Computed values

r2SCAN run on InAlF6 (space group R-3), (11-26) surface finished: surface energy = 0.92 J/m2
r2SCAN run on Cs₄O₄Sn(001) surface (space group P4̄2₁c, tetragonal) finished: surface energy = 0.31 J/m2
r2SCAN run on BeLi₂Te₂(101) surface (space group I4̄2d, tetragonal) (remark: perhaps lowered by a distortion) finished: surface energy = 0.37 J/m2
r2SCAN run on Al₂N₄SnZn(001) surface (space group Pc, monoclinic) (remark: may be polar) finished: surface energy = 2.11 J/m2
r2SCAN run on NiRuAl2 (space group Fm-3m), (331) surface, no spin finished: surface energy = 2.28 J/m2
r2SCAN run on Be₂Te₃Zn(100) surface (space group Imm2, orthorhombic) finished: surface energy = 0.39 J/m2
r2SCAN run on Hg₃O₆V₂(110) surface (space group P1̄, triclinic) finished: surface energy = 0.32 J/m2
r2SCAN run on N₈Si₅Sr₂(001) surface (space group Cc, monoclinic) (remark: may be polar) finished: surface energy = 2.07 J/m2
r2SCAN run on hexagonal diamond elemental silicon(101̄2) surface finished: surface energy = 1.69 J/m2; vs lab value: Si (Fd-3m): surface energy 1.23 J/m² ({111} implied)
r2SCAN run on Pd5GaAs (space group P4/mmm), (112) surface finished: surface energy = 1.29 J/m2
r²SCAN+rVV10 run on Ag₂MgTe₂(010) surface (space group Fdd2, orthorhombic) finished: surface energy = 0.33 J/m2
r2SCAN run on CaMg₂P₂(011̄1) surface (space group P3̄m1, trigonal) finished: surface energy = 0.67 J/m2